compound, symmetry, system, method, remark, result
amorphous oxide of Ga and Zn in the atomic ratio 1:1, -, "O atom (bonded to 2 Ga and 1 Zn; 3.28 Å from the defect) at an O vacancy holding one H (charge +1; as H on metal; the missing O was bonded to 1 Ga and 3 Zn; nearest metals Zn at 1.7 Å, Zn at 2.0 Å, Ga at 2.1 Å, Zn at 2.9 Å and Ga at 3.4 Å)", LAK on r2SCAN geometries, "such values missed their lab check; a learned potential made the glass; the sign means little, as η is near 1", nuclear quadrupole coupling constant C_Q of ¹⁷O -4.11 MHz
wurtzite gallium mononitride, "P63mc, hexagonal", "Li(i)–Mn(Ga) center, charge +1, spin 2, about C1 symmetry, nucleus: Li with 3 N at 1.93 to 1.97 Å, 5 Ga at 2.33 to 2.44 Å and 1 Mn at 2.35 Å, part of the defect, 2.35 Å from the atom with the most spin", HSE06 hybrid DFT, -, a_iso(⁷Li) 1.34 MHz; anisotropic ⁷Li hyperfine constant b (A∥ = a + 2b) 2.36 MHz; ⁷Li quadrupolar coupling constant C_Q -0.17 MHz; spin-up minus spin-down electron count in the atom's Voronoi cell 0.023 electrons; local s-channel spin population (PAW-sphere projection) 0.001 electrons; l = 1 component of the spin population in the atom's PAW sphere 0.002 electrons
a free-standing (101) film of 5 cation layers cut from tetragonal (P42/nmc) Hf0.5Zr0.5O2, -, "indexed on a 3.6 × 3.6 × 5.2 Å cell, Hf and Zr in alternate planes, with 5 H2O taken up on each face per 45 Å² cell", one-shot HSE06 on r2SCAN+rVV10 orbitals and geometries, not checked against measurements; it may have no barrier to the lower form; only metastable, ΔE vs. bulk m-phase (P21/c) and free H2O at 0 K 19.2 meV per cation
unsupported (001) nanosheet comprising 6 cationic layers of antipolar Pbca-Hf0.5Zr0.5O2, -, "indexed on a 10.0 × 5.2 × 5.1 Å cell, Hf and Zr in alternate planes, bare, doped with 1 Ti for Hf per 53 Å² cell, dopants in the second cation layer", one-shot HSE06 on r2SCAN+rVV10 orbitals and geometries, not checked against measurements; includes a lasting rearrangement of the host; the k-mesh can miss a band edge, ionization potential (IP) at the face nearest the dopants 8.12 eV; ionisation energy of the far face 7.35 eV; electron affinity of the surface near the dopants 3.49 eV; EA (far face) 2.72 eV; computed bandgap energy (counting any surface states) 4.63 eV
the aqueous cleavage of the Si-O bond of Si(OSiH3)F2-OSiH3 (a cluster model of SiO2) by H3PO4 with H3O⁺, -, "3 further explicit waters, etchant at 1 mol/L, its parts already together, associative path", ωB97M-V/C-PCM//B3LYP-D4, this method missed its lab check, ΔG(separated reactants → product complex) at 25 °C 56.5 kJ mol⁻¹
Mn-segregated Ir(111)/TiN(001) coincidence interface, -, "area per solute 1.02 nm², supercell with 16:11 surface cells, rotation angle 4.3°, in-plane strains in TiN of 3.6% and 0.3%", RPBE, "not checked against measurements; an idealized interface, with no sites tried inside the TiN", "lowest segregation energy, referenced to a substitutional site in bulk Ir (negative values favour segregation) -0.08 eV"
an extra Ge atom in amorphous W50Si20N30, -, "relaxed from the largest voids, mean over sites", r2SCAN meta-GGA, this method missed its lab check; a learned potential made the glass; the glass settled further at some sites; some hops end in hardly any well; a lower path may be missing; other atoms move most in some hops; single hops understate the barrier to diffusion, E_m of the easiest single hop 2.21 eV; solution energy at the easiest hop's saddle against bulk Ge 2.86 eV
hydroxylated (101) face of α-cristobalite SiO2 with 4.9 OH nm⁻² present as single silanols, -, "band of the rock of CH3 bonded to N (mixed with the antisymmetric N-C stretch of CH3 bonded to N; bend of OH bonded to Si; the 2nd highest in wavenumber of 3 such; 10 modes per cell) at the reacting site after the step O-SiMe3* + Sn(NMe2)4 → O-Sn(NMe2)3* + SiMe3(NMe2) (earlier: SiMe3(NMe2) binds at O-H and loses NMe2 as HNMe2), supercell cross-section 1.6 nm²", GGA-PBEsol, not checked against measurements; the product may have lower forms, per-cell infrared absorption intensity for light polarized normal to the surface 60 km/mol
rhombohedral perovskite lanthanum aluminum oxide, -, "Sr(La)–Hf(Al) center, lowest-energy configuration for each charge state", HSEsol, "rough, as the host's stress is far from linear; the supercell may bias an open shell's anisotropy; not checked against measurements", "dE_f/dε_∥ ((001) biaxial strain, tension positive, charge state +2, E_F = E_VBM) -383 meV/%; strain derivative of the defect formation energy for uniaxial stress along [100] (tensile strain positive), charge state +2, E_F at the VBM, minimum over defect orientations -126 meV/%; max. dE_f/dε over orientations (uniaxial stress ∥ [100], tensile ε > 0, q = +2, E_F = E_VBM) -34 meV/%"
"Mg/V(110), single adatom at a close-packed step", -, -, GGA-PBEsol, -, energy change on moving from the terrace to the foot of the step -0.404 eV
S-substituted tetragonal HfO2 (P42/nmc) with S on 3.12% of the anion sites, -, "no external stress, supercell composition Hf32O62S2", r2SCAN+rVV10, "the tetragonal cell is distorted, and is tetragonal only on average", average Bader charge per Hf atom 2.72 e; average Bader charge per O atom -1.37 e; average Bader charge per S atom -1.19 e
AlN, P63mc, "ordered alloy with B on 1 of 4 Al sites, wurtzite structure, neutral Al3BN4 cell of symmetry Cm, B fills whole (0001) planes, in tension along [0001], other stresses relaxed", GGA-PBEsol, "the cell distorts with no load, and only one orientation of that was followed; B has broken a bond, so the cell is no longer wurtzite", true tensile stress at 15% strain 50.5 GPa; true tensile stress at 17.5% strain 52.4 GPa; true tensile stress at 20% strain 51.4 GPa; true tensile stress at 22.5% strain 46.7 GPa
atomic iodine bound to Ir(111) in the presence of 1.9 preadsorbed Cp ligands per nm², -, cell cross-section 1.61 nm^2, RPBE//rev-vdW-DF2, the same calculation in rev-vdW-DF2 missed its lab check on clean surfaces; the layer has a lower arrangement that the search missed; the clean surface's cell may differ in width, adsorption energy difference from the bare surface (positive if weaker) 0.36 eV
solid Tl(C12H28NP2S2) (C12H28NP2S2 has SMILES CC(C)P(=S)(N=P([S-])(C(C)C)C(C)C)C(C)C), -, "molecular crystal, SG P-1, 2 f.u./primitive cell", rev-vdW-DF2, this method missed its lab check on differences between like compounds; this functional's sublimation energies depend on the pseudopotentials, "static energy of sublimation ΔE_sub, phonons and molecular vibrations excluded 149.9 kJ mol⁻¹; enthalpy of sublimation at 298 K 146.5 kJ mol⁻¹; negative of the intermolecular lattice energy 167.1 kJ mol⁻¹; molecular relaxation energy (gas-phase minimum minus isolated molecule at its crystal geometry) -17.2 kJ mol⁻¹"
gas-phase abstraction Mo(PhEt)2 + OH → Mo(cyclo[C(CH2CH2)CHCHCHCHCH])(PhEt) + H2O, -, PhEt: ethylbenzene, ωB97M-V on a saddle from the learned potential OrbMol-v2, not checked against measurements; DFT didn't confirm this saddle, relative electronic energy of the doublet TS (separated reactants = 0) -20.6 kJ mol⁻¹
β-Si3N4(0001) with 6.0 NH and 6.0 Si-H per nm², -, "etch step (*N)2(*NH)SiH + HF(g) + H2O(g) → (*N)2SiHF···*NH2 + H2O(g) (HF adding across the Si-N back bond (to *NH), with H2O as the proton's relay), supercell cross-section 1.50 nm²", rev-vdW-DF2//r2SCAN+rVV10, not checked against measurements, energy of co-adsorption of both molecules prior to reaction (exothermic negative) -0.93 eV; E(separated products) − E(separated reactants) 0.04 eV; reaction energy from separated reactants to adsorbed products -0.30 eV; energy required to desorb the volatile reaction product 0.34 eV